indium(III) nitride [P63mc] (wurtzite phase, under uniaxial tensile stress in the [2-1-10] direction) was studied in HSE06 on r2SCAN geometries (remark: on a coarse k-mesh that may miss the band edges), where its bandgap at the r2SCAN peak stress equals 0.16 eV.
Within r2SCAN+rVV10, cleavage on the (0001) plane of GaSe [P63/mmc] (β-GaS-type structure, cut between atomic planes 3.31 Å apart, with Se outermost on both sides) (remark: on a k-mesh that may miss the band edges) is found to have a calculated Eg (rigid opening δ = 0.15 Å) of 1.47 eV, a calculated Eg (rigid opening δ = 0.3 Å) of 1.52 eV, a calculated Eg (rigid opening δ = 0.45 Å) of 1.58 eV, a calculated Eg (rigid opening δ = 0.6 Å) of 1.62 eV, a calculated Eg (rigid opening δ = 0.8 Å) of 1.68 eV and a calculated Eg (rigid opening δ = 1.05 Å) of 1.74 eV.
Within DFT-r2SCAN, barium titanium oxide [P4mm] (tetragonal perovskite structure, shear on the (010) plane in the [101] direction, all other stress components relaxed) (remark: in r2SCAN the structure is unstable, or nearly so, even before it's strained; the structure may change to another form before the highest stress; on a k-mesh that may miss the band edges) is found to have a calculated band-gap energy under 31.5% shear deformation of 2.66 eV, a calculated band-gap energy under 35% shear deformation of 2.55 eV and a calculated band-gap energy under 35.9% shear deformation of 2.53 eV.
Ga2O3 [R-3c] (corundum-type structure, in tension along [10-10], other stresses relaxed) was studied in DFT-r2SCAN (remark: on a coarse k-mesh that may miss the band edges), where its bandgap at the r2SCAN peak stress equals 2.81 eV.